First-principles data

Ni-Cu-Al compound NiCu$_2$Al$_2$ [#15]; r2SCAN meta-GGA; formation energy -0.3 eV per atom